First-principles data

| Formula | Symmetry | System | Functional | B0 [GPa] |
|---|---|---|---|---|
| PtRe₃ | P6₃/mmc | - | r2SCAN | 354 |
| titanium diberyllide | P6/mmm | - | r2SCAN | 130 |
| CuGdGe | P6₃/mmc | - | r2SCAN | 94 |
| Cu₂ZrLiP₂ | P-3m1 | no spin | r2SCAN | 74 |